Computed values

Calculations on the loss of one H atom from adsorbed HCOOH to the Mo(110) surface, leaving COOH* and H*, at a bromine precoverage of 5.3 atoms per nm² (cell cross-section 1.12 nm^2) with harmonic transition-state theory on RPBE//rev-vdW-DF2 (remark: the layer rearranges into a higher form than its reference, and a lower one may exist; the barrier may be too high, as the path starts above the reactants' lowest state; the reactant is unbound in this method, so this means little) yield a log10 k_fwd (s⁻¹) at 200 °C of 11.8, a log10 k_fwd (s⁻¹) at 300 °C of 12.2 and a log10 k_fwd (s⁻¹) at 400 °C of 12.4.

Calculations on the band of the O-H stretch of OH bonded to Si (one mode per cell) at the reacting site after the step H2O(g) → OH* + H* (at the two atoms of one dimer (bare Si and bare Si)) on clean 2×1-reconstructed Si(001) surface (supercell cross-section 2.4 nm²) with rev-vdW-DF2 (remark: the product may have lower forms) yield a harmonic wavenumber of 3661 cm-1.